DFT results

Task: estimate the DFT (LDA) result for neutral V_P (site 4 of 6) in In5GaP6 [Cm] (36-atom host supercell, chemical potentials taken from the elemental phases) (remark: doubtful: it includes the strain energy of another functional's geometry).
Answer: defect formation energy 2.9 eV

Task: estimate the r2SCAN+rVV10 result for a neutral Fe vacancy in Fe2ZrO5 [Cmcm] (48-atom cell, from the pure elements) (remark: doubtful: it includes the strain energy of another functional's geometry).
Answer: defect formation energy 5.4 eV

Q: What does hybrid DFT (HSE06) give for neutral V_Si (4-fold site) in Zr3Ni2Si4 [C2/m] (27-atom host supercell, chemical potentials taken from the elemental phases) (remark: doubtful: it includes the strain energy of another functional's geometry)?
A: The defect formation energy is 3.4 eV.

Task: estimate the r2SCAN+rVV10 result for neutral V_Mo (next to 4 S and 2 Te) in Mo2S3Te [C2/m] (24-atom host supercell, chemical potentials taken from the elemental phases).
Answer: defect formation energy 5.0 eV

Q: What does hybrid DFT (HSE06) give for a neutral Nb-on-W antisite in Nb2WSi6 [C222] (36-atom cell, from the pure elements) (remark: doubtful: it includes the strain energy of another functional's geometry)?
A: The defect formation energy is -1.0 eV.

Task: estimate the DFT (r2SCAN) result for neutral V_O (site 1 of 2) in SrNb5O8 [P4/m] (28-atom host supercell, chemical potentials taken from the elemental phases).
Answer: defect formation energy 6.6 eV

Q: What does DFT (r2SCAN) give for a neutral S vacancy (site 4 of 4) in Zr2TiS4Se2 [Cm] (36-atom cell, from the pure elements) (remark: doubtful: it includes the strain energy of another functional's geometry)?
A: The defect formation energy is 3.1 eV.

Q: What does hybrid DFT (HSE06) give for neutral V_Si (site 6 of 11) in Ge4Si11C [Pm] (32-atom host supercell, chemical potentials taken from the elemental phases) (remark: doubtful: it includes the strain energy of another functional's geometry)?
A: The defect formation energy is 1.9 eV.